Formula  Symmetry  Functional  Remark  Result
NbTaTiC₃  Imm2, #44  rMS-RPBEl  -  near-Fermi-level density of states (DOS, window half-width ≈ 0.4 eV) 0.307 states/eV per atom
Pd₄Ru₃CoSi₄  I4̄2m, #121  r2SCAN  -  near-Fermi-level density of states (DOS, window half-width ≈ 0.4 eV) 0.676 states/eV per atom; spin polarization near E_F -23.22 %; largest local spin magnetic moment μ_spin 1.458 μ_B
Sn₂Au₄SrBa₃  C2, #5  r2SCAN  -  near-Fermi-level density of states (DOS, window half-width ≈ 0.4 eV) 0.343 states/eV per atom; maximum zone-centre vibrational frequency of the computational cell 117.0 cm-1; alloy formation enthalpy from the Immm parent compounds Ba₂Au₂Sn and Sr₂Au₂Sn 6.468 meV atom⁻¹
Cr₃TiN₄  Pm3̄m, #221  HSE06  not the ground state  near-Fermi-level density of states (DOS, window half-width ≈ 0.4 eV) 0.141 states/eV per atom; spin polarization near E_F -35.18 %; maximum zone-centre vibrational frequency of the computational cell 555.5 cm-1; largest local spin magnetic moment μ_spin 2.472 μ_B
Cd₄La₃CaSi₄  C2/m, #12  r2SCAN  -  near-Fermi-level density of states (DOS, window half-width ≈ 0.4 eV) 0.523 states/eV per atom; maximum zone-centre vibrational frequency of the computational cell 312.6 cm-1
A15 PtNb₃  Pm3̄n, #223  HSE06  -  near-Fermi-level density of states (DOS, window half-width ≈ 0.4 eV) 0.802 states/eV per atom
Ti₆Cd₂LiC₃  Cm, #8  PBEsol  -  near-Fermi-level density of states (DOS, window half-width ≈ 0.4 eV) 0.715 states/eV per atom; maximum zone-centre vibrational frequency of the computational cell 687.1 cm-1; alloy formation enthalpy from the R3m parent compounds LiTi₂C and CdTi₂C -22.52 meV atom⁻¹
CuTa₂Hf  P4/mmm, #123  HSE06  -  near-Fermi-level density of states (DOS, window half-width ≈ 0.4 eV) 0.776 states/eV per atom; maximum zone-centre vibrational frequency of the computational cell 182.3 cm-1